Calculated properties

Mg2BN2Br, (010)-oriented film, about 10 Å thick, with P for the outermost B by DFT (PBEsol) -> ionization energy 4.83 eV
CoPt2Ni in R-3m, (11-20) surface, 5.3 Å film by HISS -> magnetic moment 1.00 μB per atom
BaLa4FeCu4O13 in P4/m, neutral O vacancy (next to 2 Fe), 46-atom cell, from the pure elements by SOGGA (remark: doubtful: it includes the strain energy of another functional's geometry) -> formation energy 2.64 eV
TlNi3O6 in C2/m, (010) surface, 12.7 Å film by hybrid DFT (HSE06) -> calculated band gap 1.33 eV
monoclinic TaMoS2Te2 in Pm, monoclinic, two-dimensional (2D) nanosheet, 2 layers by r²SCAN+rVV10 -> density of states within about 0.2 eV of the Fermi level 0.591 states/eV per atom
In2Al3Sb5 in I-4m2 by DFT (r2SCAN) -> volume 31.6 Å³ per atom
HfZrTiSe6 in P312 by r²SCAN+D3(BJ) -> volume 24.2 Å³ per atom
ZnV2O4 in I41/amd, Mn substituting for V, 1 in 8 by optB86b-vdW (remark: doubtful: it includes the strain energy of another functional's geometry) -> substitution energy 1.77 eV
rhombohedral NiCuAl3 in R3m, rhombohedral, (11-20) slab, 4.2 Å film by mBEEF (remark: doubtful: it includes the strain energy of another functional's geometry) -> surface energy 1.49 J/m²
Cu2O in Cmcm, (100) surface, 11.0 Å film by r²SCAN+rVV10 -> surface energy 0.67 J/m²
monoclinic ZrPbO4 in C2/c, monoclinic by r²SCAN+rVV10 -> calculated widest gap near the Fermi level 2.081 eV, calculated gap between filled and empty levels 2.081 eV
TiTa2Nb3Ge3 in R3 by MS1 -> volume 17.8 Å³ per atom
Ta2NbMo3 in P4/mmm by r²SCAN+SOC -> calculated band gap 0.00 eV
orthorhombic Cd6SSe2Te3 in Pmm2, orthorhombic, neutral interstitial S, 24-atom cell, from the pure elements by MACE-MPA-0 (machine-learned potential) -> formation energy 0.97 eV
trigonal SrLaPt2P2 in P-3m1, trigonal, (11-20) slab, 6.2 Å film by DFT (r2SCAN) -> mean distance to the nearest neighbour 2.589 Å, distance between the film's outermost nuclei 4.262 Å, shortest distance between two atoms 2.317 Å
monoclinic Al3As2Sb in Pm, monoclinic, neutral Sb monovacancy (site 1 of 2), 48-atom cell by r²SCANh (remark: doubtful) -> calculated widest gap near the Fermi level 0.810 eV